First-principles data

DFT-r2SCAN run on K4CdP2 [R-3m], (10-17) surface plane (remark: perhaps lowered by a distortion) finished: γ_surf = 0.3 J/m^2
DFT-r2SCAN run on Sr3(BO3)P [P63/mmc], (0001) surface (remark: may be polar) finished: γ_surf = 0.9 J/m^2
DFT-r2SCAN run on HfZr2C2 [Fddd], (0 1 2) surface plane finished: γ_surf = 2.2 J/m^2
DFT-r2SCAN run on MgAg5Al2 [Fmm2], (1 0 1) surface plane finished: γ_surf = 0.9 J/m^2
DFT-r2SCAN run on ScZrOs2 [Fm-3m], (311) surface finished: γ_surf = 2.5 J/m^2
DFT-r2SCAN run on Hf4N5 [I4/m], (0 0 1) surface plane finished: γ_surf = 1.4 J/m^2
DFT-r2SCAN run on Hf4AlP [P4/mcc], (0 0 1) surface plane finished: γ_surf = 2.1 J/m^2
DFT-r2SCAN run on Sr5Al5Sn [P-6m2], (11-20) surface finished: γ_surf = 0.7 J/m^2
r2SCAN+rVV10 run on PtAu2Sn4 [C2/m], (40-1) surface finished: γ_surf = 1.0 J/m^2
DFT-r2SCAN run on NbVCr [Imma], (0 3 1) surface plane finished: γ_surf = 2.9 J/m^2
r2SCAN+rVV10 run on BaAg4Te3 [Cmcm], (0 0 1) surface plane finished: γ_surf = 0.5 J/m^2
DFT-r2SCAN run on LaEr2Si4 [Immm], (110) surface finished: γ_surf = 1.1 J/m^2